| compound | system | theory | remark | reaction energy per molecule (from the uncoated surface and the gas, negative if favourable) [eV] |
|---|---|---|---|---|
| clean AlN(10-10) surface | ordered monolayer of the sulfonic acid C4H10O3S (R-SO3H → RSO3* + H*, R = butyl, H* on a surface anion), coverage 2.59 molecules nm⁻², 2 per surface cell | BEEF-vdW on rev-vdW-DF2 geometries | not checked against measurements | -4.89 |